Calculated properties

crystal & theory & remark & proposed-path barrier height above the adsorbed initial state [eV] \\
\hline
bond scission of adsorbed CH$_{3}$CCH$_{2}$ that gives CH$_{3}$CCH* and H* on molybdenum (110) & rev-vdW-DF2 & this method missed its lab check; no saddle, as the path falls straight to the products; the top lies below the separated reactants or products & -0.04 \\